crystal, space group, functional, ΔHf [eV atom⁻¹]
CsTlRhF6, P312, r2SCAN, -2.15
Li3Ca2TaS6, C2/m, r2SCAN, -1.71
RbGeON, Pca21, r2SCAN, -1.12
Zr6MnAl2, P-62m, r2SCAN, -0.24